First-principles data

Crystal	Case	Theory	Ru-N distance (bond that the reaction breaks) [Å]	Ru-N Mayer bond order (bond that the reaction breaks)	Si-H distance (bond that the reaction breaks) [Å]	Si-H Mayer bond order (bond that the reaction breaks)	Ru-H distance (bond that the reaction forms) [Å]	Ru-H Mayer bond order (bond that the reaction forms)
the product complex of the gas-phase ligand exchange Ru(Me-amd)2(CO)2 + SiH(CH3)3 → RuH(Me-amd)(CO)2 + Si(CH3)3(N(C(CH3)(NCH3))(CH3))	singlet; Me-amd: N,N'-dimethylacetamidinate	ωB97X-D3(BJ)	2.18	0.32	2.87	0.02	1.58	0.86